[r2SCAN] S substituting for Al at the coincidence interface of Al3Sc(111) with Ti-terminated TiN(111), most stable site, one solute atom per 0.87 nm², matched at 1:4 surface cells, rotated by 0°, TiN strained by -3.4% and -3.4% (remark: an idealized interface, with no sites tried inside the TiN): d_min(S-Ti) at the S solute = 2.47 Å, d_min(S-Sc) at the S solute = 2.80 Å, d_min(S-Al) at the S solute = 2.93 Å, Hirshfeld-projected local moment on the S impurity atom = 0.00 Bohr magnetons, Voronoi cell volume of the S solute = 16.9 Å³
[r2SCAN] S substituting for Cu at the coincidence interface of Al-terminated θ-CuAl2(001) with Ti(0001), most favourable solute site, one atom per 1.08 nm² of interface, 3:15 surface-cell matching, twisted by 15°, Ti lattice strained 0.1% and -3.6% (remark: an idealized interface, with no sites tried inside the Ti; the partner has distorted; the host has moments that may be an artifact; the interface was relaxed in a higher electronic state): d_min(S-Ti) at the S solute = 2.36 Å, d_min(S-Al) at the S solute = 2.52 Å, d_min(S-Cu) at the S solute = 3.21 Å, Hirshfeld-projected local moment on the S impurity atom = 0.00 Bohr magnetons, Voronoi cell volume of the S solute = 16.2 Å³
[r2SCAN] S substituting for Si at the coincidence interface of C54 TiSi2(001) with Ti-terminated TiN(111), most stable site, one solute atom per 1.38 nm², matched at 7:19 surface cells, rotated by 4.2°, TiN strained by -3.1% and -3.6%, with a the shortest axis and c the longest (remark: an idealized interface, with no sites tried inside the TiN; may not be fully relaxed; the host has moments that may be an artifact; the interface was relaxed in a higher electronic state): d_min(S-Ti) at the S solute = 2.41 Å, d_min(S-Si) at the S solute = 2.48 Å, Hirshfeld-projected local moment on the S impurity atom = 0.00 Bohr magnetons, Voronoi cell volume of the S solute = 14.1 Å³